Simulation summary

| formula | space group | theory | volume [Å^3/atom] |
|---|---|---|---|
| rhombohedral HgGa$_4$As$_4$S | R3m | HSE06 | 23.4 |
| tetragonal ordered InSb$_{0.75}$P$_{0.25}$ | I-42m | r2SCAN+rVV10 | 32.2 |
| tetragonal MnGa$_2$ | P4/mmm | r2SCAN+rVV10 | 16.1 |
| tetragonal Hf$_2$Zn | I4/mmm | r2SCAN | 19.4 |